We ran r²SCAN+rVV10 on rescaled PBEsol geometries on the ledge along [3-31] on the (110)-oriented surface of MoSi2 (C11b structure, unreconstructed, monolayer-high step) (remark: this method missed its lab check; not converged with the slab's thickness or the k-mesh) and found that its step line energy normalised by that of a step running along [1-10] is 2.24.